HSE06 gives As_Si–B_C in 4H-SiC (4H polytype, charge +1, spin 1/2, on the quasi-cubic site of C and the quasi-cubic site of Si, about C1 symmetry, nucleus: Si with 3 C at 1.88 to 1.89 Å and 1 B at 1.93 Å, 1.93 Å from the atom with the most spin) (remark: probably depends on the cell's size; the isotropic part lacks core polarization) a ²⁹Si Fermi contact term of 18.7 MHz and an anisotropic HF interaction constant b for ²⁹Si (defined by A∥ = a + 2b) of 0.33 MHz. HSE06 predicts that N_Si–S_Si in diamond cubic Si (charge 0, spin 1/2, about C3v symmetry, nucleus: Si with 4 Si at 2.36 to 2.37 Å, 5.92 Å from the atom with the most spin, mean of 6 alike) (remark: the cell is far too small for this state; sensitive to the k-mesh; the isotropic part lacks core polarization) has a ²⁹Si Fermi contact term of -16.4 MHz and an anisotropic HF interaction constant b for ²⁹Si (defined by A∥ = a + 2b) of -0.43 MHz. HSE06 predicts that F_O–Zr_Si in low quartz (SiO₂) (charge 0, spin 1/2, about C1 symmetry, nucleus: Si with 3 O at 1.61 to 1.62 Å and 1 F at 1.69 Å, 3.01 Å from the atom with the most spin) (remark: this charge is never the stable one; the isotropic part lacks core polarization) has a ²⁹Si Fermi contact term of -116 MHz and an anisotropic HF interaction constant b for ²⁹Si (defined by A∥ = a + 2b) of -12.0 MHz. DD-PBE0 on HSE06 geometries predicts that Se on N's site in beta-Si3N4 (P63/m) (charge -2, spin 1/2, on the N site with 3 Si at a mean 1.74 Å, about C1 symmetry, nucleus: Si with 4 N at 1.71 to 1.74 Å, 3.02 Å from the atom with the most spin) (remark: this charge is never the stable one; the isotropic part lacks core polarization) has a ²⁹Si Fermi contact term of -60.1 MHz and an anisotropic HF interaction constant b for ²⁹Si (defined by A∥ = a + 2b) of -3.14 MHz.